DFT results

monoclinic CdMgSi2Sb2P2 [C2]; r2SCAN; mean electron effective mass: 0.22 electron masses
cubic HgMg3O4 [P-43m]; PBEsol; mean electron effective mass: 0.22 electron masses
Tl2CdZnF6 [P4/mmm]; r2SCAN; mean electron effective mass: 0.52 electron masses
rhombohedral CsRb4H5 [R-3m]; r2SCAN (remark: doubtful); mean electron effective mass: 0.55 electron masses
rhombohedral BiScLu2O6 [R3]; r2SCAN+rVV10; mean electron effective mass: 1.97 electron masses
cubic IrRbLiKH6 [F-43m]; MS1; mean electron effective mass: 0.54 electron masses
CsRb2RhF6 [R-3]; TASK (remark: doubtful); mean electron effective mass: 4.00 electron masses
tetragonal BaKSF [P4/nmm]; r2SCAN+D4; mean electron effective mass: 0.89 electron masses
monoclinic Li5KF6 [C2/m]; HSE06; mean electron effective mass: 0.74 electron masses
orthorhombic GaBiTe3 [Cmc2_1]; rVV10; mean electron effective mass: 0.27 electron masses
monoclinic Ga2SSe2 [Cc]; PBEsol; mean electron effective mass: 0.17 electron masses
rhombohedral CaB2GeO6 [R-3]; PBEsol; mean electron effective mass: 1.38 electron masses